At the r2SCAN level, GdPt [Pnma, no. 62] shows a Fermi-level DOS projected onto Gd 5d orbitals (per eV per Gd atom) of 0.66, a Fermi-level DOS projected onto Gd 4f orbitals (per eV per Gd atom) of 0.026 and a Fermi-level DOS projected onto Pt 5d orbitals (per eV per Pt atom) of 0.11.
At the r2SCAN+rVV10 level, Cs2Pu3Br8 [C2/m] shows a magnetic moment of 1.38 μ_B/atom.
At the r2SCAN level, Na$_{2}$CeBiS$_{4}$ [P2/m, no. 10] shows a magnetic moment of 0.12 μ_B/atom.
According to r2SCAN, Zn$_{4}$SiS$_{6}$ [Cc, no. 9] has a m$_{h}$ at 9° to [100] of 0.55 m₀, a hole mass along the b-axis of 1.2 m₀ and an effective mass of holes at 9° to the ab-plane normal of 2.1 m₀.
At the r2SCAN level, Cu$_{2}$GaSeS$_{2}$ [Cc, no. 9] shows a formation enthalpy of -0.54 eV per atom.
According to r2SCAN, Pd3AuSn [Cmcm] has a ħω_p (intraband, unscreened) of 5.06 eV, a minimum principal-axis bare plasma energy ħω_p,min of 4.44 eV, a plasmonic quality factor −ε$_{1}$/ε$_{2}$ at 633 nm of 0.52, a solar absorptance α$_{s}$ (opaque) of 35 %, a luminous transmittance T$_{lum}$ for a 10 nm thin film of 31 % and a hyperbolic spectral bandwidth Δ(ħω) of 0.00 eV.
At the r2SCAN+rVV10 level, Sr$_{2}$YUS$_{6}$ [P2$_{1}$/c, no. 14] shows a maximum spin moment within an atomic sphere of 1.17 μ_B and a relative energy of the lowest-lying non-altermagnetic spin structure (lowest altermagnet taken as zero) of -1.0 meV per magnetic atom.
At the r2SCAN+rVV10 level, La$_{3}$RuBi [P6$_{3}$/mmc, no. 194] shows a CIELAB lightness of 77, a CIELAB a* (+ red, − green) of 2, a CIELAB b* of -1 and a CIELAB chroma of 2.